Calculated properties

Crystal; Symmetry; Method; Onset of direct absorption at 1 per μm [eV]; Theoretical onset above band gap [eV]; Onset of direct absorption at 10 per μm [eV]; Direct absorption at 589 nm [per μm]; Efficiency of an ideal solar cell 0.5 μm thick by direct absorption [%]
PbVO2(SeO3)F; #61; r²SCAN shifted to the HSE06 gap; 4.09; 0.04; 4.23; 0.00; 0.0
Rb2NaCmF6; #87; r²SCAN shifted to the HSE06 gap; 7.91; 1.82; 7.96; 0.00; 0.0
C8H6N4O2; #14; r²SCAN+rVV10 shifted to the HSE06 gap; 4.41; 0.26; 4.43; 0.00; 0.0
Ag2TiI6O18; #148; r²SCAN shifted to the HSE06 gap; 3.99; 0.11; 4.26; 0.00; 0.0